Calculated properties

WVS3Te (space group P3m1), neutral S vacancy (site 5 of 6), 36-atom cell, from the pure elements / rVV10 / defect formation enthalpy ΔHf: 1.3 eV
In2GaAlAs4 (space group P3m1) / PBEsol+D3(BJ) / calculated energy gap between occupied and unoccupied states: 0.000 eV
tetragonal TaPt8 (space group I4/mmm) / PBEsol / C33: 384.2 GPa / C44: 126.5 GPa / Poisson's ratio (Hill): 0.345 / vL (polycrystal): 4.453 km s⁻¹ / polycrystalline shear wave velocity: 2.167 km s⁻¹ / Debye characteristic temperature from elastic data: 292.9 K
LaRu2Ga3 (space group P6/mmm) / r2SCAN+SOC / density of states within about 0.4 eV of the Fermi energy: 0.751 states/eV per atom